Cd2Zn2SSe3 (space group P3m1) was studied in PET-OMAD-S (machine-learned potential), where its E_form equals -0.62 eV per atom.

Within PBEsol, AcFeH6Na (space group #156) is found to have an electron effective mass m* of 0.88 m_e.